Calculated properties

Formula & Symmetry & Case & measured & Method & Remark & Surface energy [J/m2] \\
\hline
WC-type NbN & - & (11$\bar{2}$0) slab, film thickness 8.9 Å & - & DFT-LDA & doubtful: it includes the strain energy of another functional's geometry & 3.33 \\
ZrGeTe4 & Cmc21 & (110) surface, 3.9 Å film & - & PET-MAD-S 1.6+D3(BJ) (machine-learned potential) & - & 0.51 \\
Y$_{3}$Si$_{2}$I & P$\bar{3}$m1 & (11$\bar{2}$0) slab, film thickness 4.1 Å & - & PET-OMat-S (machine-learned potential) & - & 0.90 \\
LiBC$_{5}$ & Amm2 & (010) slab, film thickness 11.5 Å & - & GGA-PBEsol & doubtful: it includes the strain energy of another functional's geometry & 3.39 \\
Ni$_{2}$GeSi & P2$_{1}$ & (001) slab, film thickness 13.8 Å & - & GGA-PBE & doubtful: it includes the strain energy of another functional's geometry & 0.58 \\
Ag2LiCl2Br & P3m1 & (11-20) surface, 3.8 Å film & - & LAK & doubtful: it includes the strain energy of another functional's geometry & 0.23 \\
MgSiO$_{3}$ & C2/m & (001) slab, film thickness 11.1 Å & - & GGA-PBE & - & 1.44 \\
GaAl$_{2}$N$_{3}$ & Cmc2$_{1}$ & (100) slab, film thickness 14.1 Å & - & MACE-MPA-0 (machine-learned potential) & - & 2.07 \\
Cd3Hg2S3Se2 & R3m & (11-20) surface, 8.6 Å film & - & Stillinger-Weber (force field) & - & 0.75 \\
CoAl & R$\bar{3}$m & (10$\bar{1}$0) slab, film thickness 3.9 Å & - & PET-OMat-S (machine-learned potential) & - & 1.69 \\
tetragonal CrB & - & (110) slab, film thickness 4.1 Å & - & SevenNet-0 (machine-learned potential) & - & 3.58 \\
Cr$_{2}$AlAs & P2$_{1}$ & (100) slab, film thickness 4.7 Å & - & GGA-PBE & doubtful: it includes the strain energy of another functional's geometry & 1.33 \\
HgCd$_{2}$S$_{2}$Se & P3m1 & (11$\bar{2}$0) slab, film thickness 6.3 Å & - & GGA-PBEsol & - & 0.37 \\
ThCr2Si2-type BaRh$_{2}$As$_{2}$ & - & (101) slab, film thickness 7.7 Å & - & rev-vdW-DF2 & - & 0.91 \\
omega-Zr & P6/mmm & (0001) slab, film thickness 5.2 Å & Zr (α (hcp), P63/mmc): mean surface energy 1.9 J/m² & ADP (force field) & - & 1.25 \\
PbSn$_{4}$Te$_{5}$ & I4/mmm & (110) slab, film thickness 6.4 Å & - & GGA-PBE & - & 0.08 \\